Calculated properties

crystal  symmetry  system  method  remark  result
Ni3Cu3Al2  R-3m  -  DFT (PBE)  -  calculated band gap E$_{g}$ 0.00 eV
NaCrF$_{3}$  Cmcm  -  PET-OMat-S (machine-learned potential)  -  lowest optical phonon frequency at Γ (imaginary shown as negative) -321.0 cm^-1
Sr$_{2}$HfSnO$_{6}$  P4/mmm  external pressure of 5 GPa  DFT (PBEsol)  -  average volume per atom 13.2 Å^3/atom
PbSb  P4/mmm  -  DFT (PBEsol)  doubtful  mean Fermi speed 11.26 10⁵ m/s
WSSe  -  sheet, +0.8% biaxial strain in its plane  GFN1-xTB (tight binding)  -  calculated band gap E$_{g}$ 1.97 eV
K$_{3}$ZnH$_{5}$  I4/mcm  +1.5% biaxial strain parallel to (001)  AM05  -  calculated direct gap E$_{g}$,dir 3.654 eV
ordered Hf$_{0.5}$Ti$_{0.5}$N  P-6m2  -  DFT (PBEsol)  -  density of states within about 0.2 eV of the Fermi energy 0.270 states/eV per atom
CdI2-type HfSe$_{2}$  -  biaxially strained by -3% in the (0001) plane, cell otherwise fixed  DFT-LDA  -  total energy per atom referenced to zero strain 20.32 meV per atom; average in-plane stress (tensile positive) -4.593 GPa